Calculated properties

## Rb$_{2}$KFeOF$_{5}$ (I4mm)
r²SCAN+U results
hole mass (in the ab plane): 7.7 m_e
hole mass (along c): 40 m_e

## KMo$_{2}$(P$_{2}$O$_{7}$)$_{2}$ (P$\bar{1}$)
r²SCAN+U results
hole mass (along a): 2.8 m_e
hole mass (at 13° from [011]): 49 m_e

## KCuPO$_{4}$ (Cmce)
r²SCAN results
hole mass (along a): 3.0 m_e
hole mass (along b): 7.8 m_e

## CsAgHfCl6 (P-31c)
r²SCAN+rVV10 results
hole mass (in the ab plane): 15 m_e

## BaScNpO$_{6}$ (P$\bar{3}$1c)
r²SCAN results
hole mass (in the ab plane): 4.3 m_e
hole mass (along c): 3.2 m_e

## C$_{10}$H$_{4}$Cl$_{4}$N$_{2}$O$_{2}$ (C2/c)
r²SCAN+rVV10 results
hole mass (along c): 1.4 m_e
hole mass (along b): 14 m_e

## KTlS$_{3}$ (Cmc2$_{1}$)
r²SCAN+rVV10 results
hole mass (along b): 0.64 m_e
hole mass (along a): 1.1 m_e
hole mass (along c): 2.4 m_e

## Rb$_{4}$CeU$_{3}$Te$_{8}$ (R$\bar{3}$m)
r²SCAN+rVV10 results
hole mass (in the ab plane): 0.63 m_e

## TlSn$_{2}$SbO$_{8}$ (Cmmm)
r²SCAN results
hole mass (along b): 0.54 m_e
hole mass (along c): 2.9 m_e
hole mass (along a): 10 m_e

## Na2Mg(SO3)2·2H2O (P-1)
r²SCAN+rVV10 results
hole mass (at 14° from [111]): 16 m_e
hole mass (at 18° from [1−1−1]): 26 m_e

## Cs$_{2}$HfBr$_{4}$F$_{2}$ (I4/mmm)
r²SCAN+rVV10 results
hole mass (in the ab plane): 0.89 m_e

## KPO$_{3}$NH$_{3}$ (P2$_{1}$/c)
r²SCAN results
hole mass (at 11° from a): 30 m_e